Q: What does GAM give for BaFeNiP2O8 [R3]?
A: The electronic density of states near the Fermi level (within about 0.4 eV) is 0.469 states/eV per atom, the electron spin polarization in an energy window around EF is -100 % and the max. atomic spin moment ms is 3.752 μ_B.

Q: What does SG4 give for ZrRuIrAl [F-43m]?
A: The volume per atom is 15.3 Å3/atom.

Task: estimate the HSE06 result for a film with its surfaces parallel to the (10-10) planes of AlSiO3 (about 8 Å thick (on the ordered crystal's own axes)).
Answer: theoretical energy band gap 5.09 eV

Task: estimate the PBEsol result for Na3Fe3Se6HO23 [P1, No. 1].
Answer: max. atomic spin moment ms 3.752 μ_B

Task: estimate the r2SCAN result for V_Al^{0} in CoAl2F9 [P-3m1, No. 164] (36-atom cell, from the pure elements) (remark: doubtful: the reference from which the result counts may be unsound).
Answer: formation enthalpy 16.25 eV

Task: estimate the PBEsol result for ordered Hf0.5Zr0.5Si2C3 [Cm, No. 8].
Answer: average electron effective mass 0.31 m_0

Task: estimate the N12 result for Mg3Cd3Hg9P2Te13 [P1, No. 1] (far pair) (remark: doubtful: it includes the strain energy of another functional's geometry).
Answer: energy change ΔE on forming the pair from isolated defects -0.264 eV

Q: What does PBEsol give for the (11-20) surface of HgZn3STe3 [P3m1] (6.4 Å film)?
A: The IP is 5.43 eV.